SrAg$_2$Au$_2$ (I4/mmm) | r²SCAN | volume 22.7 Å³ per atom
CaPt2GaGe (I4mm) | r2SCAN+D3(BJ) | volume 18.2 Å³ per atom